First-principles data

TASK gives near-interfacial V_O in an amorphous Al2O3/SiO2 bilayer, both layers amorphous (interface 1, depth 0.6 Å into a-Al2O3, CN(Al) = 1, CN(Si) = 1) (remark: one site in one model; a metastable level in HSE06; a lower structure may be missing; the same calculation in HSE06 missed its lab check) a thermodynamic charge-state transition energy (+2/+1) measured from the valence band top of amorphous Al2O3 of 2.38 eV.